crystal, space group, theory, result
Y3NbN4, Cmmm, r2SCAN, states at the Fermi level per eV per atom of its element (Y 4d) 0.19; states at the Fermi level per eV per atom of its element (Nb 4d) 0.84; states at the Fermi level per eV per atom of its element (N 2p) 0.10
Na2Pb3NpSe6, "C2/m, No. 12", r2SCAN+rVV10, volume 27 Å³ per atom
La2MgPd3As4, "P-4m2, No. 115", r2SCAN, unscreened plasma energy of free electrons 3.22 eV; least unscreened plasma energy over polarisations 2.09 eV; lowest plasmon 13.63 eV; sunlight absorbed by an opaque piece 52 %; daylight through a 10 nm film 29 %; width of hyperbolic range 0.00 eV
RbK5Br6, C2/m, r2SCAN+SOC, valence spin splitting 0.00 meV; valence spin splitting coefficient α 0.00 eV Å; conduction spin splitting 0.00 meV; conduction spin splitting coefficient α 0.00 eV Å